{"compound": "Al2B3GaN6", "space_group": "No. 8", "method": "PET-OMat-S (machine-learned potential)", "bulk modulus B_0 [GPa]": 237}
{"compound": "CuGaI4", "space_group": "C2/m", "method": "PET-OMat-S+D3(BJ) (machine-learned potential)", "bulk modulus B_0 [GPa]": 23}
{"compound": "Na2TaNbO6 (sodium tantalum niobium oxide)", "space_group": "No. 83", "method": "MACE-MPA-0+D3(BJ) (machine-learned potential)", "bulk modulus B_0 [GPa]": 141}
{"compound": "GaInSeTe", "space_group": "No. 160", "method": "PBE+D3", "bulk modulus B_0 [GPa]": 25}
{"compound": "CoNiF4 (cobalt nickel fluoride)", "space_group": "No. 65", "method": "CHGNet 0.3.0 (machine-learned potential)", "bulk modulus B_0 [GPa]": 68}
{"compound": "AsBr3Cl2Mg4", "space_group": "No. 189", "method": "LDA", "bulk modulus B_0 [GPa]": 39}
{"compound": "Na3Li5Se4 (sodium lithium selenide)", "space_group": "No. 215", "method": "MACE-MPA-0 (machine-learned potential)", "bulk modulus B_0 [GPa]": 29}
{"compound": "C5Si3Ti2", "space_group": "No. 156", "method": "SevenNet-0 (machine-learned potential)", "bulk modulus B_0 [GPa]": 211}
{"compound": "intermetallic BaMg4Y", "space_group": "No. 187", "method": "PET-MAD-S 1.6 (machine-learned potential)", "bulk modulus B_0 [GPa]": 27}
{"compound": "Li4AgCuSb2 (lithium silver copper antimonide)", "space_group": "No. 160", "method": "SevenNet-l3i5 (machine-learned potential)", "bulk modulus B_0 [GPa]": 48}
{"compound": "PdNi3Si4 (palladium nickel silicide)", "space_group": "No. 6", "method": "MACE-MPA-0 (machine-learned potential)", "bulk modulus B_0 [GPa]": 159}
{"compound": "Si3Ge", "space_group": "P-4m2", "method": "PBEsol", "bulk modulus B_0 [GPa]": 88}
{"compound": "Ta2AsP", "space_group": "P-6m2", "method": "PBEsol", "bulk modulus B_0 [GPa]": 201}
{"compound": "FePt2Ni", "space_group": "Pmmm", "method": "MACE-MPA-0 (machine-learned potential)", "bulk modulus B_0 [GPa]": 214}
{"compound": "PdNi4", "space_group": "C2/m", "method": "EAM (force field)", "bulk modulus B_0 [GPa]": 160}
{"compound": "HfTi4N5", "space_group": "Immm", "method": "PET-MAD-S 1.6 (machine-learned potential)", "bulk modulus B_0 [GPa]": 242}